According to r2SCAN+rVV10, C-substituted o-ZrO2 (Pca2₁, polar) with C on 3.12% of anion sites and compensating vacancies on 3.12% of O sites (stress: 0, cell: Zr32C2O60, polarization switching: homogeneous, path: via tetragonal) (remark: not checked against measurements; the reversed state isn't stable) has a barrier to the t-phase of 14.3 meV per formula unit.
At the HSE06 on r2SCAN+rVV10 geometries level, polar orthorhombic ZrO2 (space group 29) with cation-site Sr at 6.25% and compensating O vacancies on 3.12% of the O sublattice (Zr30Sr2O62 SQS (one configuration), (001) film strained biaxially by 0%, collective polarization reversal, o-t-o path) (remark: not checked against measurements; the tetragonal structure is distorted; the reversed state isn't stable) shows a barrier to the t-phase of 17.3 meV per formula unit.
According to HSE06 on r2SCAN+rVV10 geometries, polar orthorhombic ZrO2 (space group 29) with cation-site Ga at 6.25% and compensating O vacancies on 1.56% of the O sublattice (Zr30Ga2O63 SQS (one configuration), (111) film strained biaxially by +3%, collective polarization reversal, o-t-o path) (remark: not checked against measurements; the polar phase is strongly distorted; the tetragonal structure is distorted; the reversed state isn't stable) has a barrier to the t-phase of 11.0 meV per formula unit.
At the HSE06 on r2SCAN+rVV10 geometries level, polar orthorhombic Hf0.25Zr0.75O2 (space group 29) with cation-site Ba at 6.25% and compensating O vacancies on 3.12% of the O sublattice (zero stress, single Zr23Hf7Ba2O62 SQS, homogeneous polarization switching via the tetragonal phase) (remark: not checked against measurements; the tetragonal structure is distorted; the reversed state isn't stable) shows a barrier to the t-phase of 29.4 meV per formula unit.